At the r2SCAN on HSE06 geometries level, the O self-interstitial (O_i) in HfZrO4 (Pc) (polar orthorhombic phase, Hf and Zr in alternate (001) planes, charge +1, spin 1/2, about C1 symmetry, nucleus: O with 1 O at 1.31 Å, 1 Hf at 2.14 Å and 1 Zr at 2.21 Å, part of the defect and with the most spin) (remark: this charge is never the stable one; in a test radical the isotropic part was over 25% off the all-electron value) shows a ¹⁷O hyperfine coupling (Axx + Ayy + Azz)/3 of -61.0 MHz and an anisotropic part b of the ¹⁷O hyperfine interaction (A∥ = a_iso + 2b) of -80.9 MHz.
At the PBEsol on HSE06 geometries level, N in an interstitial position (N_i) in bixbyite In2O3 (Ia-3) (charge 0, spin 1/2, about C1 symmetry, nucleus: O with 1 N at 1.34 Å and 2 In at 2.07 to 2.34 Å, part of the defect, 1.34 Å from the atom with the most spin) shows a ¹⁷O hyperfine coupling (Axx + Ayy + Azz)/3 of -15.3 MHz, an anisotropic part b of the ¹⁷O hyperfine interaction (A∥ = a_iso + 2b) of -59.0 MHz, a ¹⁷O quadrupolar coupling constant CQ of -9.87 MHz and a N↑ − N↓ in the atom's Voronoi cell of 0.348 electrons.
At the HSE level, a vacancy–vacancy defect pair (VO–VZr) in monoclinic ZrO2 (charge -1, spin 1/2, on the O site with 3 Zr at a mean 2.09 Å, about C1 symmetry, nucleus: O with 4 Zr at 2.16 to 2.29 Å, 2.76 Å from the atom with the most spin) (remark: this charge is never the stable one) shows a ¹⁷O hyperfine coupling (Axx + Ayy + Azz)/3 of -5.95 MHz, an anisotropic part b of the ¹⁷O hyperfine interaction (A∥ = a_iso + 2b) of -3.55 MHz, a ¹⁷O quadrupolar coupling constant CQ of -0.80 MHz, an asymmetry parameter of the electric-field-gradient (EFG) tensor of 0.50, a N↑ − N↓ in the atom's Voronoi cell of 0.018 electrons and a spin-up minus spin-down s occupation in the atom's PAW sphere of 0.001 electrons.
At the PBEsol on HSE06 geometries level, Ga-site Mg (MgGa) in β-Ga2O3 (charge +1, spin 1, on the Ga site with 6 O at a mean 2.00 Å, about C1 symmetry, nucleus: O with 3 Ga at 1.90 to 2.05 Å, 4.64 Å from the atom with the most spin) shows a ¹⁷O hyperfine coupling (Axx + Ayy + Azz)/3 of -20.1 MHz, an anisotropic part b of the ¹⁷O hyperfine interaction (A∥ = a_iso + 2b) of -25.5 MHz, a ¹⁷O quadrupolar coupling constant CQ of -0.78 MHz and a N↑ − N↓ in the atom's Voronoi cell of 0.325 electrons.